DFT results

According to r2SCAN+rVV10, an O atom (in C6H21HfN3O4Ta; bonded to Ta and Hf) of the adsorbed product of the step Ta-O-H* + Hf(NMe2)4 → Ta-O-Hf(NMe2)3* + HNMe2 (earlier: TaCl5 binds at O-H and loses Cl as HCl, then H2O replaces the grafted group's Cl with OH, releasing HCl (four times)) on α-cristobalite SiO2(101) slab with single (Q3) silanols at a coverage of 4.9 nm⁻² (coverage 0.61 per nm²) (remark: the product may have lower forms) has a bonded O–Ta distance of 1.83 angstrom, a bonded O–Hf distance of 2.02 angstrom and a height above the topmost non-hydrogen atom of the adsorbate-free surface of 2.6 angstrom.
At the r2SCAN+rVV10 level, an O atom (bonded to Ta of the surface; one of 2 alike) of reacted O2 (split into 2 × O (on Ta)) on distorted, bare (100) slab of cubic TaN (coverage 0.65 per nm²) (remark: the thin slab distorts; the surface is metastable, as it has a lower form; other products may be lower) shows a length of the O-Ta bond to the substrate of 1.72 angstrom and a height above the topmost non-hydrogen atom of the adsorbate-free surface of 1.7 angstrom.